DFT results

[r²SCAN+rVV10] SiH2Br2 in Fdd2: electron effective mass = 0.64 m_e
[DFT (r2SCAN)] Ba5NbN5 in Pbcm: field gradient Vzz (Nb) = -5.81 ×10²¹ V/m², field gradient's asymmetry (Nb) = 0.74, quadrupole coupling size (Nb) = 44.9 MHz, highest NQR line (Nb) = 7.15 MHz
[DFT (r2SCAN)] CaRu4Sn6 in I-42m: nearest neighbours (Ru–Sn) = 2.57 Å, nearest neighbours (Ca–Ru) = 3.34 Å
[hybrid DFT (HSE06)] Ra6ThO8 in Fm-3m: computed band gap = 3.57 eV
[DFT (r2SCAN)] Mg6ZrSn in Amm2: formation energy = -0.05 eV/atom
[DFT (r2SCAN)] Na3AsSO3·7H2O in P21: distance to the next valence band = 0.00 eV
[r²SCAN+rVV10] Cs3Sc3TiS8 in R-3m: formation energy = -1.92 eV/atom
[DFT (r2SCAN)] Ti3CoNi2 in P-3m1: resistivity times mean free path along worst axis = 16.7 ×10⁻¹⁶ Ω m², spin polarisation of current = -8 %
[DFT (r2SCAN)] Mg5Pd4Ga in P4/mmm: states at the Fermi level per eV per atom of its element (Pd 4d) = 0.16, states at the Fermi level per eV per atom of its element (Ga 4s) = 0.12, states at the Fermi level per eV per atom of its element (Ga 4p) = 0.45
[DFT (r2SCAN)] ZrFeRhIn in F-43m: magnetic moment = 0.00 μB/atom
[DFT (r2SCAN)] Li2CdPb in F-43m: interband ε2 (0.5 eV) = 37, interband ε2 (0.75 eV) = 34, interband ε2 (1 eV) = 28, interband ε2 (1.25 eV) = 24, interband ε2 (1.5 eV) = 19, interband ε2 (2 eV) = 19
[DFT (r2SCAN)] YNi3ZnB in P6/mmm: quadrupole coupling size (B) = 0.230 MHz, highest NQR line (B) = 0.115 MHz